Calculated properties

* Fe on Ga's site with added H near the interface of SiO2 on the polar faces of GaN, 3.2 Å into the GaN from its (0001) gallium-face interface with SiO2 (interface 1): TASK (remark: one site in one model; its depth differs with its charge; not checked against measurements) transition level above valence band of GaN (+1/0) 1.18 eV, transition level above valence band of GaN (0/-1) 2.85 eV
* Ga vacancy (V_Ga) near the heterojunction of pseudomorphic Al0.5Ga0.5N with GaN(0001), 4.2 Å deep in GaN from interface 2, the N-polar (000-1) face of GaN in contact with Al0.5Ga0.5N, 4-fold N coordinated: TASK (remark: one site in one model; one charge is only metastable; the defect moves or rebonds away from this site; a broken-symmetry spin state; the same calculation in HSE06 missed its lab check) transition level above valence band of GaN (+2/+1) -0.33 eV
* missing O atom near the interface of an Al2SiO5 film on GaN(0001), d = 3.7 Å into a-Al2SiO5 from interface 2 (GaN N face (000-1) / Al2SiO5), site bonded to 1×Al + 1×Si: HISS (remark: one site in one model; a metastable level in HSE06; includes a wider rearrangement of the stack; not converged with the cell's size; a lower structure may be missing; the same calculation in HSE06 missed its lab check) transition level above valence band of GaN (+2/+1) 3.95 eV
* missing N atom near the interface of an Al2O3 film on GaN(0001), 0.9 Å into the GaN from its (000-1) nitrogen-face interface with Al2O3 (interface 2): HISS (remark: one site in one model; a metastable level in HSE06; includes a wider rearrangement of the stack; the defect moves or rebonds away from this site; an unsure charge correction; the same calculation in HSE06 missed its lab check) transition level above valence band of GaN (+3/+2) 2.79 eV
* F on N's site with added H near the interface of Si3N4 on the polar faces of GaN, 6.1 Å into the GaN from its (0001) gallium-face interface with Si3N4 (interface 1): HISS (remark: one site in one model; a metastable level in HSE06; the same calculation in HSE06 missed its lab check) transition level above valence band of GaN (+3/+2) 2.95 eV, transition level above valence band of GaN (+2/+1) 1.15 eV